We ran r2SCAN+U on LiNbO3-type gallium ferrite and found that its strain at the best match to Co(0001) that keeps its symmetry is 1.8 %.